DFT results

* rock-salt TbN, ε_[111] = +0.8%, uniaxial: PET-OMat-S (machine-learned potential) energy relative to the unstrained structure 0.893 meV per atom, σ (uniaxial, tension positive) 2.337 GPa
* NiPdGeSi (Pm, no. 6), [100], [010] shear strain component = +3.6%: SevenNet-l3i5 (machine-learned potential) energy relative to the unstrained structure 2.631 meV per atom, shearing stress (τ) 1.632 GPa
* Zn$_{3}$Si$_{2}$GeN$_{6}$ (P31m, no. 157), ε_[11$\bar{2}$0] = -0.8%, uniaxial: PET-OMat-S (machine-learned potential) energy relative to the unstrained structure 0.539 meV per atom, σ (uniaxial, tension positive) -1.909 GPa
* Ni$_{4}$Pt$_{4}$GeSi$_{7}$ (Pm, no. 6), biaxially strained by -2.4% in the (001) plane: SevenNet-0 (machine-learned potential) energy relative to the unstrained structure 9.908 meV per atom, ⟨σ$_{∥}$⟩ (tension positive) -4.829 GPa
* TaNbCN (P63mc), +1.6% biaxial strain in the (0001) plane, other dimensions held: PET-OMat-S (machine-learned potential) energy relative to the unstrained structure 11.41 meV per atom, ⟨σ$_{∥}$⟩ (tension positive) 9.714 GPa
* TiBaO$_{3}$ (C222$_{1}$, no. 20), +1.5% uniaxial deformation along [001], cell otherwise fixed: PET-OMat-S (machine-learned potential) energy relative to the unstrained structure 2.230 meV per atom, σ (uniaxial, tension positive) 3.367 GPa
* ordered Ga$_{0.5}$Al$_{0.5}$Sb (P$\bar{4}$m2, no. 115), -3% biaxial strain parallel to (001), zero out-of-plane strain: PBE energy relative to the unstrained structure 20.20 meV per atom, ⟨σ$_{∥}$⟩ (tension positive) -3.767 GPa
* SnGe3Se3Te (Pm), +1.8% shear strain between [100] and [010]: rev-vdW-DF2 energy relative to the unstrained structure 1.072 meV per atom, shearing stress (τ) 0.736 GPa